First-principles data

| Compound | System | Method | Remark | Energy barrier for the surface reaction from the adsorbed initial state [eV] |
|---|---|---|---|---|
| the reaction RuO4* → RuO3* + O* on Ru(0001) precovered with 7.9 CO per nm² | 1.02 nm² cell | optB88-vdW//rev-vdW-DF2 | the same calculation in rev-vdW-DF2 missed its lab check on clean surfaces' barriers; a bond is so stretched that an adsorbate may be little more than its pieces; an adsorbed state may be short-lived; it may split as it lands; a ligand has nearly left the adsorbed molecule; the top lies below the separated reactants or products | -0.11 |
| surface reaction Mo(C2H4)F5_ads → MoF5_ads + C2H4_ads over Mo(110) | - | rev-vdW-DF2 | this method missed its lab check | 0.07 |